DFT results

Compound, Space group, Method, Result
Sc3Zr5N8, "R-3m, no. 166", r²SCAN, plasma energy (a) 6.7 eV; plasma energy (c) 6.4 eV
Sc3As2, "Pnma, no. 62", r²SCAN, plasma energy 1.8 eV; root mean square Fermi speed 0.21 ×10⁶ m/s; coupling weighted logarithmic mean phonon energy 20 meV; coupling weighted root mean square phonon energy 23 meV; lambda times mean square phonon energy 130 meV²; phonon energy below which half of lambda lies 22 meV
L21 MgNi2Sb, -, r²SCAN, plasma energy 5.7 eV; root mean square Fermi speed 0.67 ×10⁶ m/s; coupling weighted logarithmic mean phonon energy 9.6 meV; coupling weighted root mean square phonon energy 12 meV; lambda times mean square phonon energy 83 meV²; phonon energy below which half of lambda lies 8.7 meV
Hf2Al, I4/mcm, PBEsol + SOC, plasma energy 3.5 eV; root mean square Fermi speed 0.32 ×10⁶ m/s; states of both spins at Fermi level 0.91 per eV per atom; electron phonon coupling lambda 0.55; transport electron phonon coupling 0.58; phonon energy below which half of the transport coupling lies 10 meV
D022 VNi3, "I4/mmm, no. 139", r²SCAN, plasma energy 3.9 eV; root mean square Fermi speed 0.34 ×10⁶ m/s; states of both spins at Fermi level 0.54 per eV per atom; electron phonon coupling lambda 0.19; transport electron phonon coupling 0.20; phonon energy below which half of the transport coupling lies 26 meV
NiIrZn2, P4/mmm, PBEsol + SOC, plasma energy 5.1 eV; root mean square Fermi speed 0.64 ×10⁶ m/s; coupling weighted logarithmic mean phonon energy 12 meV; coupling weighted root mean square phonon energy 16 meV; lambda times mean square phonon energy 31 meV²; phonon energy below which half of lambda lies 12 meV
YV6Ge6, "P6/mmm, no. 191", r²SCAN, plasma energy 2.4 eV; root mean square Fermi speed 0.35 ×10⁶ m/s; states of both spins at Fermi level 0.28 per eV per atom; electron phonon coupling lambda 0.18; transport electron phonon coupling 0.20; phonon energy below which half of the transport coupling lies 23 meV
NdAu2In, Fm-3m, r²SCAN, plasma energy 5.8 eV; root mean square Fermi speed 0.87 ×10⁶ m/s; coupling weighted logarithmic mean phonon energy 3.4 meV; coupling weighted root mean square phonon energy 6.1 meV; lambda times mean square phonon energy 40 meV²; phonon energy below which half of lambda lies 3.0 meV